## Al(CH$_3$)$_2$Cl(ads) on Mo(321)
detailed balance with unit sticking on rev-vdW-DF2 results
remark: this method missed its lab check on binding energies; some starts fell apart, so it may be short-lived
log10 of the desorption rate constant in s⁻¹ (200 °C): -10.2
log10 of the desorption rate constant in s⁻¹ (300 °C): -5.1
log10 of the desorption rate constant in s⁻¹ (400 °C): -1.7